Computed values

- hydroxylated monoclinic HfO2(-111), with 2.3 terminal OH and 2.3 bridging OH per nm², Cl atom (bonded to Hf of the surface) of intact adsorbed SiMe2Cl2, coverage 0.76 per nm²: PBEsol ΔSCF on r2SCAN+rVV10 geometries (remark: not checked against measurements; partly dissociated, with a bond stretched by over 18%; at best metastable, as a reacted form is lower) core-level Cl 2p3/2 binding-energy shift (relative to Cl bonded to Si in gaseous SiMe2Cl2) -2.60 eV